DFT results

RaSrTa2O7 (space group Immm, orthorhombic) by HSE06 hybrid DFT => calculated band gap 3.74 eV
Zr2VFe3 (space group R-3m, rhombohedral) by r2SCAN meta-GGA => bulk modulus 121 GPa
Al4Si (space group I4/m, tetragonal) by r2SCAN meta-GGA => reflectance (450 nm) 89 %, reflectance (550 nm) 88 %, reflectance (633 nm) 87 %, reflectance (650 nm) 86 %
Ta12O29 (space group C2/m, monoclinic) by r2SCAN meta-GGA => elastic constant (C11) 351 GPa, elastic constant (C12) 162 GPa, elastic constant (C13) 67.3 GPa, elastic constant (C22) 353 GPa, elastic constant (C23) 114 GPa, elastic constant (C33) 382 GPa
RaNp(PO4)2 (space group C2/c, monoclinic) by r2SCAN meta-GGA => nearest neighbours (P–O) 1.53 Å, nearest neighbours (Np–O) 2.30 Å, nearest neighbours (Ra–O) 2.81 Å
Co5Ru (space group Amm2, orthorhombic) by r2SCAN meta-GGA => site moments (Ru) 0.50 μB
K2PaIrO6 (space group Fm-3m, cubic) by HSE06 hybrid DFT => calculated least direct gap 1.25 eV
LaTaNbGe2 (space group I-4m2, tetragonal) by r2SCAN meta-GGA (remark: metallic, and in good metals electrons carry most of the heat) => bulk over shear modulus 2.18, longitudinal sound speed 4.69 km/s, transverse sound speed 2.50 km/s, mean sound speed 2.80 km/s, Debye temperature 303 K, minimum lattice thermal conductivity 0.71 W/(m K)
ordered InAs0.5P0.5 (space group I-42d, tetragonal) by r²SCAN+rVV10 => field gradient Vzz (In) -1.44 ×10²¹ V/m², field gradient's asymmetry (In) 0.95, quadrupole coupling size (In) 26.8 MHz, highest NQR line (In) 4.12 MHz, field gradient Vzz (As) -0.50 ×10²¹ V/m², field gradient's asymmetry (As) 0.00
FeZnGe4 (space group I4/mcm, tetragonal) by r2SCAN meta-GGA => mean Bader charge (Fe) -0.06 e, mean Bader charge (Zn) 0.33 e, mean Bader charge (Ge) -0.07 e
BaCoO2Cl (space group Cmcm, orthorhombic) by r²SCAN+U => energy above hull 18 meV/atom, density 4.23 g/cm³
C13H6S12 (space group P-1, triclinic) by r²SCAN+rVV10 => hole mass (at 3° from the normal to the ac plane) 0.80 m_e, hole mass (along a) 1.9 m_e, hole mass (normal to the ab plane) 11 m_e
KLi2AcBi2 (space group P-3m1) by r²SCAN+rVV10 => quadrupole coupling size (Li) 0.198 MHz, highest NQR line (Li) 0.099 MHz, field gradient Vzz (Ac) -0.03 ×10²¹ V/m², field gradient's asymmetry (Ac) 0.00, field gradient Vzz (Bi) 6.12 ×10²¹ V/m², field gradient's asymmetry (Bi) 0.00
(NH4)2ReI6 (space group P4/mnc, tetragonal) by r²SCAN+rVV10 => electrons per atom (filled shells, I 5p) 5.4, band centre from the valence band top (filled shells, I 5p) -1.77 eV
BaLaS2F (space group P4/nmm) by r²SCAN+rVV10 => electrons per atom (filled shells, S 3p) 4.8, band centre from the valence band top (filled shells, S 3p) -1.38 eV, electrons per atom (filled shells, F 2p) 5.8, band centre from the valence band top (filled shells, F 2p) -3.23 eV
Hf3Zr6O (space group Cmc2_1, orthorhombic) by r2SCAN meta-GGA => elastic constant (C11) 196 GPa, elastic constant (C12) 76.2 GPa, elastic constant (C13) 67.7 GPa, elastic constant (C22) 197 GPa, elastic constant (C23) 66.7 GPa, elastic constant (C33) 208 GPa
CdTcF6 (space group R-3) by r2SCAN meta-GGA => other spins edge below the valence band top 2.48 eV, other spins edge above the conduction band bottom 0.83 eV
LaRhHg (space group Cmcm, orthorhombic) by r2SCAN meta-GGA => formation energy -0.69 eV/atom
Zr6AgIn5 (space group Cmmm, orthorhombic) by r2SCAN meta-GGA => elastic constant (C11) 145 GPa, elastic constant (C12) 77.2 GPa, elastic constant (C13) 84.4 GPa, elastic constant (C22) 143 GPa, elastic constant (C23) 85.9 GPa, elastic constant (C33) 139 GPa
Ni4Ge3Si (space group P21/m) by r2SCAN meta-GGA => reflectance (450 nm) 48 %, reflectance (550 nm) 54 %, reflectance (633 nm) 56 %, reflectance (650 nm) 55 %
Sr3Au2Zn4 (space group C2/m) by r2SCAN meta-GGA => mean Bader charge (Sr) 1.39 e, mean Bader charge (Au) -1.32 e, mean Bader charge (Zn) -0.38 e
LaMoO4 (space group C2/c, monoclinic) by r²SCAN+U shifted to the HSE06 gap => calculated onset above band gap 0.72 eV, onset of direct absorption at 10 per μm 3.97 eV, direct absorption at 589 nm 0.32 per μm, efficiency of an ideal solar cell 0.5 μm thick by direct absorption 10.2 %
C12H8ClFN4O7 (space group P-1, triclinic) by r²SCAN+rVV10 => electrons per atom (filled shells, C 2p) 2.5, band centre from the valence band top (filled shells, C 2p) -4.90 eV, electrons per atom (filled shells, H 1s) 0.6, band centre from the valence band top (filled shells, H 1s) -6.46 eV, electrons per atom (filled shells, O 2p) 4.4, band centre from the valence band top (filled shells, O 2p) -3.60 eV
Zr3Pd2Ga4 (space group C2/m, monoclinic) by r2SCAN meta-GGA => formation energy -0.71 eV/atom
ordered Rb0.5K1.5NpTe3 (space group C2/m, monoclinic) by r²SCAN+rVV10 => nearest neighbours (Np–Te) 2.92 Å, nearest neighbours (K–Te) 3.35 Å, nearest neighbours (Rb–Te) 3.49 Å
NaLaEuF6 (space group P3) by r2SCAN meta-GGA => electron mass (along c) 23 m_e
Y4BiSb2Se (space group P2/m, monoclinic) by r²SCAN+rVV10 => band centre from the Fermi level (filled shells, Sb 5s) -9.81 eV, electrons per atom (filled shells, Sb 5p) 3.9, band centre from the Fermi level (filled shells, Sb 5p) -2.91 eV, electrons per atom (filled shells, Se 4p) 4.7, band centre from the Fermi level (filled shells, Se 4p) -4.68 eV
NbTcS4 (space group Pm, monoclinic) by r²SCAN+rVV10 => field gradient Vzz (Nb) -8.44 ×10²¹ V/m², field gradient's asymmetry (Nb) 0.53, quadrupole coupling size (Nb) 65.3 MHz, highest NQR line (Nb) 10.6 MHz, field gradient Vzz (Tc) 10.7 ×10²¹ V/m², field gradient's asymmetry (Tc) 0.17
CaMnNiGe2 (space group I-4m2, tetragonal) by r2SCAN meta-GGA => net magnetic moment 0.00 μB/atom
AgSb2Se4 (space group C2/m, monoclinic) by r²SCAN+rVV10 => states at Fermi level with spin-orbit coupling 0.35 per eV per atom
NaTl3Np2S6 (space group C2/m, monoclinic) by r²SCAN+rVV10 shifted to the HSE06 gap => refractive index at long wavelengths 2.66, electronic permittivity 7.07, refractive index at 589 nm 2.99, birefringence at long wavelengths 0.208, birefringence at 589 nm 0.278, onset of direct absorption at 1 per μm 1.90 eV
LaAg4Al2 (space group I4/mmm, tetragonal) by r2SCAN meta-GGA => mean Bader charge (La) 1.53 e, mean Bader charge (Ag) -0.71 e, mean Bader charge (Al) 0.65 e